Q: What does PBEsol give for InCr4NiSe8 (space group F-43m) (remark: doubtful)?
A: The average volume per atom is 20.2 Å3/atom.

Q: What does r2SCAN give for CuZnF5 (space group C2/m) (remark: doubtful: it includes the strain energy of another functional's geometry)?
A: The formation energy is -1.97 eV atom⁻¹.

Task: estimate the r2SCAN result for BaMgAg2As2O8 (space group P-3).
Answer: average volume per atom 13.6 Å3/atom

Q: What does PBEsol give for YAuPd4 (space group F-43m) (remark: without LO-TO splitting)?
A: The highest phonon wavenumber at q = 0 (without LO–TO splitting) is 312 cm⁻¹.